Simulation summary

## Ag2 Ga2 S3 Te1 in C2
r2SCAN results
formation energy from the elements: -0.5 eV/atom